Simulation summary

We ran LAK on r²SCAN geometries on an O atom (bonded to 3 Ga; 2.49 Å from the defect) at an O vacancy with one H 2.0 Å away (charge -1; as H on metal; the missing O was bonded to 2 Ga and 2 Zn; the metals nearest to the vacant site are Ga at 1.5 Å, Zn at 1.6 Å, Ga at 2.0 Å, Zn at 2.7 Å and Zn at 2.8 Å) in a-Ga-Zn-O (cation ratio Ga:Zn = 2:1) (remark: such values missed their lab check; a learned potential made the glass; metals trap two of the electrons; the sign means little, as η is near 1) and found that its quadrupole coupling C_Q of ¹⁷O is -5.80 MHz.

We ran r²SCAN+rVV10//rev-vdW-DF2 on the reaction Zr(Cp)* → Zr(cyclo[CCHCHCHCH])* + H* on Al-terminated D023-ZrAl3(110) (remark: this method puts whole depositions too far uphill) and found that its reaction energy (each species adsorbed separately) is 0.59 eV.